First-principles data

bare Al(111) substrate, ordered monolayer of the sulfonic acid C10H5F17O3S (R-SO3H → RSO3* + ½ H2, R = 1H,1H,2H,2H-perfluorodecyl), 2.9 molecules/nm², 1 per cell | rev-vdW-DF2 | number of gauche defects in the chains: 0 per cell | mean number of surface anchoring bonds: 2 per molecule | mean O_ads–Al_surf bond length: 1.96 angstrom
ZB gallium monoarsenide, defect pair of an As-on-Ga antisite defect and a vacant Ga site, charge 0, spin 1/2, about C1 symmetry, nucleus: As with 3 Ga at 2.41 to 2.45 Å, 3.67 Å from the atom with the most spin | DD-PBE0 on HSE06 geometries (remark: probably depends on the cell's size) | arsenic-75 quadrupolar coupling constant C$_Q$: -44.8 MHz | integrated spin magnetization in the atom's Voronoi volume: 0.056 electrons
zinc blende ZnS in F-43m, H in an interstitial position, overall spin moment 0 μB when the defect charge is +1, 1 μB when it is 0 | HSE06 + one-dimensional multiphonon theory (remark: a lower electronic state was found; one charge is never the lowest (negative U); one vibration describes it poorly; from an extrapolated curve; other routes probably dominate; such values missed their lab check badly, and real capture can be far faster) | direct NMP electron capture cross section, 300 K, charge state +1: 3.3e-18 cm² | direct NMP electron capture cross section, 150 K, charge state +1: 9.1e-21 cm² | direct NMP electron capture cross section, 450 K, charge state +1: 2.3e-17 cm² | C$_n$ (300 K, direct multiphonon capture, defect charge q = +1 before capture): 8.8e-11 cm³/s | E$_σ$ for electron capture near 300 K, initial charge state q = +1: 0.15 eV
reaction HfCpCl3* + H* → HfCl3* + CpH* on Hf/N-terminated HfN(100) | r2SCAN+rVV10//rev-vdW-DF2 (remark: this method puts whole depositions too far uphill) | reaction energy with each species adsorbed separately: 0.95 eV
Si-rich a-SiN:H with 13 at.% H (Si$_{52}$N$_{56}$H$_{16}$ model), one NH3 molecule, at the bottleneck of one simulation cell, centered 1.74 Å from the nearest atom of the unperturbed glass, shortest guest–host contact H···N 1.57 Å | rev-vdW-DF2 on r2SCAN+rVV10 geometries (remark: not checked against measurements; the glass is a bond-switching model; for the intact gas, which may also react with the glass; the gas reacts beyond the saddle; a lower path may be missing) | gas permeation barrier, taken as the maximum insertion energy along the easiest path through the glass with respect to the free gas: 4.30 eV | migration barrier from the lowest-energy site to the highest saddle point on the most favorable path through the glass: 4.82 eV
bare m-ZrO$_2$(-111), reaction AlMe2(OiPr) → AlMe(OiPr)* + Me* (dissociative adsorption), periodic cell with a 1.33 nm² cross section | r2SCAN+rVV10 | top of the slab's occupied states referenced to vacuum before the step: -6.88 eV | E$_{LUMO}$ of the slab vs. vacuum (before the step): -2.72 eV | change in the supercell dipole moment along the outward surface normal from the pre-reaction surface to the TS: 0.07 e Å
cubic diamond (carbon), substitutional Mn dopant, charge +1, spin 1, about C3v symmetry, nucleus: Mn with 12 C at 1.77 to 2.56 Å, part of the defect and with the most spin | PBEsol on HSE06 geometries | integrated spin magnetization in the atom's Voronoi volume: 1.943 electrons
tetragonal P42/nmc ZrO$_2$ with V substituting 6.25% of the cation sites and N substituting 3.12% of the anion sites, 0 GPa, Zr$_{30}$V$_2$O$_{62}$N$_2$ quasirandom supercell, single configuration | r2SCAN+rVV10 (remark: not checked against measurements) | orientationally averaged ε$_∞$: 5.30
m-hafnium(IV) oxide, defect pair of Nb substituting for Hf and Sn substituting for Hf, charge 0, spin 1/2, about C1 symmetry, nucleus: O with 1 Nb at 1.98 Å, 1 Hf at 2.09 Å and 1 Sn at 2.12 Å, 1.98 Å from the atom with the most spin | r2SCAN on HSE06 geometries (remark: in a test radical the isotropic part was over 25% off the all-electron value) | isotropic hyperfine parameter a for ¹⁷O: 0.90 MHz | electron–nuclear dipolar coupling constant T for ¹⁷O (A∥ = A$_{iso}$ + 2T): 1.68 MHz
zinc blende gallium monophosphide, defect pair of O substituting for P and H in an interstitial position, charge 0, atom: O with 3 Ga at 1.98 to 1.99 Å, part of the defect | PBEsol ΔSCF on r2SCAN geometries (remark: such values missed their lab check; one k-point can split like atoms by about 0.3 eV) | O 1s XPS chemical shift vs. O on the P site (q = +1): -0.56 eV
Si$_{0.5}$Ge$_{0.5}$(100) 2×1 with a single H bonded to each dimer atom, etch step H2O2(g) → H2O (near the surface, with no covalent bond to it) + O (on the site's own Ge and its neighbour Si), with the surface's Ge-Si (the named bond) parted (the first reaction of H2O2 near the Ge-Si dimer bond of (*Si)2(*SiH)GeH), near the site: one Si atom starts bonded to H at 1.49, Ge at 2.38, Ge at 2.39, Ge at 2.44 Å, 1.22 nm² cell | RPBE//r2SCAN+rVV10 (remark: r2SCAN+rVV10 missed its lab check on barriers; another bond may react more easily; one random arrangement of the alloy) | ΔE‡ relative to the adsorbed state: 0.65 eV | energy of the transition state relative to the isolated reactants: 0.75 eV | reverse activation energy: 4.66 eV | overall barrier (largest rise from any state to a later one): 0.75 eV
amorphous oxide of In and Ga in the atomic ratio 1:1, 12 O atoms (those within 4 Å of the defect) at an O vacancy (charge 0; the missing O was bonded to 3 In and 1 Ga; nearest metals In at 1.7 Å, In at 2.0 Å, In at 2.4 Å, Ga at 2.4 Å and Ga at 3.4 Å) | r²SCAN (remark: not checked against measurements; a learned potential made the glass) | average initial-state O 1s BE shift vs. the same atoms in the defect-free cell: 0.12 eV
Ge(111), with one F on each top Ge atom, etch step Br2(g) → Br (on a further Ge) + Br (on the site's own Ge), with the surface's Ge-Ge and Ge-Ge (the named bond) parted (the first reaction of Br2 near the Ge-Ge back bond of (*Ge)2GeF2; once the site has reacted with 1 F2), 1.25 nm² cell | r2SCAN+rVV10 (remark: not checked against measurements; an adsorbed atom starts beneath the surface) | E$_{ads}$ before reaction (negative = bound): -0.31 eV | E(product) − E(separated reactants): -0.84 eV
beta-trisilicon tetranitride in P6$_3$/m, defect pair of C substituting for Si and a vacant N site, N site in a shell of 3 Si, mean radius 1.73 Å, charge states +2 and +1 with net moments of 1 μB and 0 μB respectively | HSE (remark: one charge is never the lowest (negative U)) | (2+/+) defect level above the top of the valence band: 0.36 eV | (2+/+) defect level below the bottom of the conduction band: 5.40 eV
titanium monoaluminide (TiAl) in P4/mmm, L10, [001] uniaxial tension superposed on 2 GPa hydrostatic tension, other stresses relaxed, stress and strain zeroed at the hydrostatic state | r²SCAN (remark: past the first instability in r2SCAN) | lowest phonon frequency at 5% tensile strain (small-supercell wavevectors, translational modes excluded, negative if imaginary): -1.85 THz | lowest phonon frequency at 7.5% tensile strain (small-supercell wavevectors, translational modes excluded, negative if imaginary): -2.62 THz | lowest phonon frequency at 12.5% tensile strain (small-supercell wavevectors, translational modes excluded, negative if imaginary): -0.96 THz | lowest phonon frequency at 20% tensile strain (small-supercell wavevectors, translational modes excluded, negative if imaginary): 2.25 THz | lowest phonon frequency at 30% tensile strain (small-supercell wavevectors, translational modes excluded, negative if imaginary): -0.99 THz
the aqueous cleavage of the Al-N bond of Al(OH)F(H2O)-NHAl(OH)2(H2O) (a cluster model of AlN) by acid hydrolysis with H3O⁺, 3 further explicit waters, etchant at 1 mol/L, hydrolysis | B3LYP-D4/C-PCM (remark: this method missed its lab check; the metal has fewer neighbors than in many solids, so may react far more easily than its film; the metal may hold too few waters; ωB97M-V's barriers on metals are below measured ones; forms with a further bridge, which can be much lower, were left out) | ΔG at 25 °C from the lower to the upper of the two points defining the ωB97M-V barrier: 67.8 kJ/mol
B3 (zinc blende) Al$_{0.75}$Sc$_{0.25}$N substitutionally doped with 2.08 cation% Hf and 2.08 anion% C, 0 GPa, Al$_{35}$Sc$_{12}$HfCN$_{47}$ quasirandom supercell, single configuration | r²SCAN (remark: not checked against measurements) | energy difference from the wurtzite phase, E − E$_{wurtzite}$: 105.0 meV per formula unit
amorphous Ga-Zn oxide (Ga:Zn = 1:5), O atom (bonded to 2 Ga and 2 Zn; 3.18 Å from the defect) at an O vacancy (charge +2; the missing O was bonded to 1 Ga and 2 Zn; nearest metals Zn at 1.8 Å, Zn at 1.8 Å, Ga at 2.9 Å, Zn at 3.1 Å and Zn at 3.5 Å) | HSE06 on r2SCAN geometries (remark: such values missed their lab check; a learned potential made the glass) | ¹⁷O quadrupole coupling constant (C_Q): 1.20 MHz
disilicon dinitride oxide (Si$_2$N$_2$O) in Cmc2$_1$, defect pair of F substituting for O and a vacant Si site, charge -1, C1 symmetry, atom: the defect's F, with 1 Si as neighbours | HSE06 at r2SCAN's lattice | highest local vibrational mode (LVM) frequency with only this atom allowed to move: 727 cm^-1
[Pt(C$_5$H$_7$O$_2$)(OH)$_3$(H$_2$O)$_2$](aq), octahedral, singlet, ligand bound by 1 C; ligand, in any protonation state: acetylacetonate | ωB97M-V/SMD//B3LYP-D4 with 12 explicit outer waters | total charge on the outer waters from IAO population analysis: -0.11 e
adsorbate-free Cu(111), C atom (bonded to H, 2 C and La; one of 15 alike) of intact adsorbed LaCp3, adsorption density 1.14 nm⁻² | RPBE ΔSCF on r2SCAN+rVV10 geometries (remark: its lab check passed, but had no case like this; at best metastable, as a reacted form is lower) | C 1s binding energy (referenced to the Fermi level, calibrated to one measured line): 283.50 eV
pristine TiN(100), ordered monolayer of the carboxylic acid C7H5F9O2 (R-COOH → RCOO* + ½ H2, R = 1H,1H,2H,2H-perfluorohexyl), 3.2 molecules/nm², 2 per cell | rev-vdW-DF2 (remark: this kind of calculation missed its lab check; such changes were mostly too negative) | overlayer-induced change in work function ΔW: 1.14 eV
adsorbate-free Ru(0001), band of the rock of CH3 bonded to C (mixed with the skeletal bend at N bonded to two C and Ru; the 5th highest in wavenumber of 5 such; one mode per cell) at the reacting site after the step SiH3(NiPr2) → SiH3* + NiPr2*, lateral cell size 1.0 nm² | r2SCAN+rVV10 (remark: the product may have lower forms) | portion of the band attributable to the stated motion: 59 %
Al3 As4 In1 in P-43m, Fe substituting for In, ordered phase of the alloy | DD-RSH-CAM (remark: this method missed its lab check on levels) | luminescence band width at 300 K for capture of an electron by the defect with charge 0: 0.22 eV